DFT results

Crystal & Symmetry & Case & Method & Remark & Result \\
\hline
a shorted capacitor of polar (Pca21) Hf0.5Zr0.5O2 (001) between IrAl(110) electrodes & - & 8 cation planes thick, ordered alloy, CsCl-type IrAl strained to fit the film, abrupt single-domain model, polarization counted from cubic fluorite, polarized from bottom to top, with one O vacancy in the outermost layer at the top interface, one per 79 Å², neutral cell, planes counted from the interface that the polarization points away from & r²SCAN+rVV10 & not checked against measurements & mean cation Bader charge in cation plane 7 2.67 e; mean cation Bader charge in cation plane 8 2.39 e \\
monoclinic (P21/c) HfO2 with Ta on 12.5% of cation sites and N on 6.25% of anion sites & - & zero stress, one Hf28Ta4O60N4 special quasirandom structure (SQS) & DFT-LDA & not checked against measurements & energy relative to the polar Pca21 phase -65.2 meV per formula unit \\
Be-doped monoclinic HfO2 (P21/c) with Be on 6.25% of cation sites and charge-compensating vacancies on 3.12% of O sites & - & zero stress, one Hf30Be2O62 special quasirandom structure (SQS) & r²SCAN+rVV10 & not checked against measurements & shortest edge of the pseudocubic cell 5.110 Å; middle edge of the pseudocubic cell 5.137 Å; longest edge of the pseudocubic cell 5.295 Å \\
isolated neutral K–Xe atom pair & - & interaction energy as a fraction of the bare internuclear repulsion, lowest state identified & scalar-relativistic r²SCAN & not checked against measurements & screening function (1.2 Å apart) 0.00790; screening function (1.3 Å apart) 0.00616; screening function (1.4 Å apart) 0.00488; screening function (1.5 Å apart) 0.00388; screening function (1.6 Å apart) 0.00308; screening function (1.8 Å apart) 0.00193 \\
Sc(MeCp)2 adsorbed on Sc/Si-terminated ScSi(010) (axes c < a < b) & - & - & RPBE//rev-vdW-DF2 & the same calculation in rev-vdW-DF2 missed its lab check & formation energy (against Sc(s), CH4(g) and H2(g)) 11.99 eV \\
amorphous SiO2 bearing 1.4 free OH groups per nm² & - & ligand transfer O* + SOCl2 → O-SOCl* + Cl*, which hands Cl to a top Si atom (originally bonded to 4 O), surface unit cell of 1.45 nm² & transition-state theory on RPBE//r²SCAN+rVV10 & not checked against measurements; one patch of a glass that a learned potential made; the barrier may be largely the molecule's release from another site; the site is in a strained three-membered ring; the surface is metastable, as it has a lower form & log10 of the rate of crossing the barrier in s⁻¹ (from the gas at 1 Torr, per free site, 150 °C) -22.6; log10 of the rate of crossing the barrier in s⁻¹ (from the gas at 1 Torr, per free site, 250 °C) -18.2; log10 of the rate of crossing the barrier in s⁻¹ (from the gas at 1 Torr, per free site, 350 °C) -15.2 \\
the reaction cyclo[C(C(CH2)(CH3))CHCHC(CH2)CHCH]* + O* → cyclo[C(C(CH)(CH3))CHCHC(CH2)CHCH]* + OH* on Ru(0001) & - & - & harmonic transition-state theory on RPBE//rev-vdW-DF2 & - & log10 of the forward rate constant in s⁻¹ (200 °C, per site at unit coverages) -1.6; log10 of the forward rate constant in s⁻¹ (300 °C, per site at unit coverages) 1.0; log10 of the forward rate constant in s⁻¹ (400 °C, per site at unit coverages) 2.8; log10 of the backward rate constant in s⁻¹ (300 °C, per site at unit coverages) 4.2 \\
gaseous V(O)H2 & - & name: dihydridooxovanadium & binary-encounter-Bethe (BEB) theory on Hartree-Fock orbitals with an ωB97M-V threshold & not checked against measurements; its ionization threshold is unsure; Hartree-Fock's electronic state may differ from DFT's & peak total electron-impact ionization cross section 6.04 Å²; electron energy at the peak of the ionization cross section 77 eV \\
*CH2NH → *CHNH + *H on CoSi2(111) (Si-terminated) & - & - & optB88-vdW//rev-vdW-DF2 & the same calculation in rev-vdW-DF2 missed its lab check & activation barrier from the adsorbed reactant 1.03 eV; energy of the transition state relative to the gas-phase reactant -0.55 eV \\
Sn solute at the Σ5(210)[001] STGB in bcc Mo & - & one impurity atom per 0.89 nm² & GGA-PBEsol & only its sign in r2SCAN was checked against measurements & Rice-Wang change in the work of separation per solute atom (negative if embrittling) (solute left where the cleavage finds it) -1.45 eV \\
Ni(CH2CHCH2)Cp adsorbed on Ni/Si-terminated NiSi(111) & - & - & rev-vdW-DF2 & - & zero-point energy change on adsorption 0.03 eV; net Bader charge on the adsorbate -0.64 e; work function change on adsorption (one adsorbate per 1.16 nm²) -0.85 eV; highest harmonic wavenumber of the adsorbate 3151 cm-1 \\
the gas-phase dissociative electron attachment e⁻ + InH(NMe2)2 → In(NMe2)2 + H⁻ & - & - & r²SCAN-D4//ωB97X-D3(BJ) & not checked against measurements & thermochemical threshold energy at 0 K 2.03 eV \\
gaseous PMe2(iPr) & - & name: isopropyldimethylphosphine & CCSD(T)//ωB97X-D3(BJ) & not checked against measurements & adiabatic ionization energy 7.69 eV \\
bare InAs(110) & - & reaction P (adatom) + As (top layer) → P (top layer) + As (adatom) (an adatom's exchange into the top layer), surface cell area 1.57 nm² & transition-state theory on rev-vdW-DF2//r²SCAN+rVV10 & not checked against measurements; a lower path may exist & log10 of the rate constant of crossing the barrier in s⁻¹ (400 °C) 8.8; log10 of the rate constant of crossing the barrier in s⁻¹ (550 °C) 9.4; log10 of the rate constant of crossing the barrier in s⁻¹ (700 °C) 9.9 \\
vacancy-compensated Bi-doped Pca2₁ HfO2, Bi on 12.5% of cation sites and vacancies on 3.12% of O sites & - & zero stress, one Hf28Bi4O62 special quasirandom structure (SQS) & HSE06 hybrid DFT & not checked against measurements & calculated band gap (counting any defect levels) 3.8 eV \\
the reaction RhCl(CO)2* + O* → RhCl(CO)* + CO2* on Rh(111) precovered with 9.9 O per nm² & - & 1.01 nm² cell & RPBE//rev-vdW-DF2 & the layer rearranges into a higher form than its reference, and a lower one may exist; the search may have missed a lower arrangement of the layer; the barrier may be too low, as DFT didn't follow the whole path; DFT didn't follow the whole path & activation barrier from the separately adsorbed reactants 1.27 eV \\
amorphous gallium zinc oxide (1:1 Ga:Zn) with one O replaced by F & - & site: O, original coordination: 2 Ga (1.83, 1.88 Å) + 1 Zn (1.99 Å), Fermi level: CBM, reference states: ½F2 and ½O2 & DD-PBE0 & a learned potential made the glass; not checked against measurements; one site in one model & formation energy (charge +1) 0.83 eV \\
amorphous InGaZnO4 with 6.9 OH per nm² & - & surface O atom (bonded to H, Ga and Zn, and to Mo of the adsorbate; 0.3 Å below the adsorbate-free surface's top heavy atom) beside intact adsorbed MoO2Cl2, coverage 0.86 per nm² & HSE06 ΔSCF on r²SCAN+rVV10 geometries & its lab check passed, but had no case like this; one small patch, and a learned potential made the glass; the surface is metastable, as it has a lower form; partly dissociated, with a bond stretched by over 18%; at best metastable, as a reacted form is lower; a bond of the surface opens & core-level O 1s binding energy (from the vacuum level of the adsorbate-free surface, calibrated to one measured line) 536.93 eV; core-level O 1s binding-energy shift (relative to the substrate's own line) 2.39 eV \\
bare W(110) surface & - & methoxo(methyl)bis(methylcyclopentadienyl)hafnium adsorbed on a full inhibitor layer of butanethiol (bound by BuSH → C4H9* + S* + ½ H2; 2.7 per nm²), less one molecule per cell,, 1.48 nm² surface unit cell & r²SCAN+rVV10 & - & shortest distance from the molecule's C to the surface's W 3.31 Å; height of the precursor's Hf above the undisturbed layer's top heavy atom 1.3 Å; net Bader charge of the adsorbed molecule -0.03 e \\
substrate-free film of 12 cation planes cut parallel to (100) from a halite-type GaN crystal (Fm-3m) & - & unpassivated & PBEsol on r²SCAN+rVV10 geometries & not checked against measurements & surface energy (mean of both faces) 1.0 J/m²; energy relative to the bulk wurtzite (P63mc) phase 970.1 meV per cation; energy of the crystal that it was cut from relative to the bulk wurtzite (P63mc) phase 873.2 meV per cation; magnitude of the difference between its faces' vacuum levels 0.00 eV \\
Si dangling bond (backed by three C) with N in place of the Si near the interface of Al2O3 on 4H-SiC(0001) & - & in the 4H-SiC, 0.9 Å away from interface 1 with Al2O3, Si face (0001) & HISS & one site in one model; not checked against measurements & passivation reaction energy (negative if exothermic) exchanging atoms with N2 molecules and Si (Fermi level at mid-gap of 4H-SiC) 3.43 eV \\
amorphous In-Ga-Zn-O (In:Ga:Zn = 1:4:1) & - & O atom (bonded to 1 In and 2 Ga; 3.67 Å from the defect) at interstitial H (charge -1; as a hydroxyl; nearest metals Ga at 2.4 Å, Zn at 2.6 Å, In at 2.8 Å, In at 2.9 Å and Ga at 3.2 Å) & r2SCAN meta-GGA & such values missed their lab check; a learned potential made the glass; metals trap two of the electrons, and in HSE06 such forms are almost never as stable as charge +1 & quadrupole coupling C_Q of ¹⁷O 5.15 MHz; field-gradient asymmetry η 0.38 \\
TiAl & P4/mmm & F migration by the interstitial mechanism, in the slowest direction, within the (001) plane & r²SCAN+rVV10 + harmonic transition-state theory on rescaled r²SCAN geometries and vibrations & not checked against measurements; run without spin, though r2SCAN would give the crystal moments & log10 of the diffusivity in m²/s (100 °C) -16.2; log10 of the diffusivity in m²/s (400 °C) -11.9; log10 of the diffusivity in m²/s (800 °C) -9.9; activation energy of diffusion (Arrhenius slope at 400 °C) 0.72 eV; log10 of the diffusion prefactor D0 in m²/s (400 °C) -6.5 \\
vapor-phase ligand metathesis of Pt(CH3)2(CO)2 with AlCl3 giving Pt(CH3)Cl(CO)2 and Al(CH3)Cl2 & - & - & ωB97X-D3(BJ) & - & reaction entropy at 298 K and 1 bar 16.6 J/(mol K); zero-point contribution to the reaction enthalpy -2.6 kJ/mol \\